First-principles data

DFT-PBE gives PtIr2Mn5Te2 in #129 (substrate: Fe(001)) a strain at the best simple match to Fe(001) of 2.3 %, a strain at the best match to Fe(001) that keeps its symmetry of 2.3 %, a strain at the best simple match to Fe(001) that keeps its symmetry of 2.3 % and a smallest cell that fits Fe(001) within 2% of 136 Å².